When (2H)_O in low-density a-InGaZnO4 (density 5.53 g/cm³) is calculated with r²SCAN (remark: a learned potential made the glass; not checked against measurements), the standard deviation over sites of the lowest single-hop barrier (charge 0, from two H on metals to H2) is 0.31 eV. We ran r²SCAN on an O vacancy holding one H in amorphous In-Ti oxide (In:Ti = 5:1) (remark: a learned potential made the glass; not checked against measurements; in r2SCAN it would probably ionise first at some sites) and found that its standard deviation over sites of the lowest single-hop barrier (charge +1, from H on metal to a hydroxyl) is 0.47 eV and its standard deviation over sites of the lowest single-hop barrier (charge +1, H moves among the metals) is 0.67 eV. We ran HSE06 on F at an interstitial site in amorphous Ga-Zn oxide (Ga:Zn = 1:2 at. ratio) (remark: a learned potential made the glass; not checked against measurements; a lower hop is often missed; one hop doesn't show how mobile it is) and found that its standard deviation over sites of the lowest single-hop barrier (charge -1, F moves to another place) is 0.37 eV.